Crystal; Symmetry; Case; Method; Remark; Result
MgZn5Te6; P3m1; -1.6% biaxial strain in the (10-10) plane; DFT-PBEsol; doubtful; "mean electronic relative permittivity 8.344; long-wavelength refractive index (mean over directions) 2.889"
InAl3Sb4; P3m1; +2% biaxial strain in the (11-20) plane; r2SCAN+D3(BJ); -; volume 31.3 Å³/atom
half-Heusler TiPtGe; F-43m, cubic; +0.8% biaxial strain parallel to (001); PET-OMat-S (machine-learned potential); -; volume 18.0 Å³/atom
TeAsF; P3m1, trigonal; -; rVV10; "doubtful: it relaxed to a cell whose proportions differ from the given one's by over 8%; without LO-TO splitting"; top optical phonon 244 cm-1
CdHgZn2Te4; P-42m, tetragonal; -; PET-OMAD-S (machine-learned potential); -; "elastic constant C44 24.17 GPa; Poisson's ratio (Hill average) 0.324; longitudinal speed of sound in a polycrystal 3.230 km/s; transverse speed of sound in a polycrystal 1.648 km/s; elastic Debye temperature 174.9 K"
Au2ZrP2; P-3m1, trigonal; -; DFT-r2SCAN; without LO-TO splitting; top optical phonon 296 cm-1
AlB3N3As; R3m, rhombohedral; -; GFN1-xTB (tight binding); -; "elastic constant C33 514.5 GPa; elastic constant C44 46.20 GPa; Poisson's ratio (Hill average) 0.320; longitudinal speed of sound in a polycrystal 8.942 km/s; transverse speed of sound in a polycrystal 4.599 km/s; elastic Debye temperature 733.7 K"
BeAg2GeS4; I-4, tetragonal; under +2.25% shear between [110] and [001]; DFT-r2SCAN; -; "energy relative to the unstrained cell 0.756 meV/atom; shear stress 0.550 GPa"